Within r2SCAN+D3(BJ), monoclinic PtTiSe3Te [Cm, #8] is found to have a mean atomic volume of 23.4 Å3/atom. Within DFT-PBEsol, a neutral cobalt vacancy defect (Vac_{Co}) (site 4 of 4) in rhombohedral intermetallic Ti3TaCo8 [R3m, #160] (calculated in a cell of 36 atoms) is found to have a density of electronic states g(E) within roughly 0.4 eV on either side of the Fermi level of 1.351 states/eV per atom, a total spin moment per cell of 0.003 μ_B and a max. atomic spin moment m_s of 0.000 μ_B. Within PBEsol+SOC, MnRuNiGa [F-43m] is found to have a magnetization M of 1.00 μB/atom. A substitutional phosphorus impurity at the sulfur site (P_{S}) (site 2 of 3) in monoclinic Sr2Hf3S8 (strontium hafnium sulfide) [C2/m, #12] (on 1 of 16 sublattice sites) was studied in DFT-HSE06, where its calculated widest band gap in the vicinity of the Fermi level equals 1.477 eV, its calculated energy of the lowest unoccupied state relative to the highest occupied state equals 1.477 eV, its total spin moment per cell equals 1 μ_B and its max. atomic spin moment m_s equals 0.505 μ_B.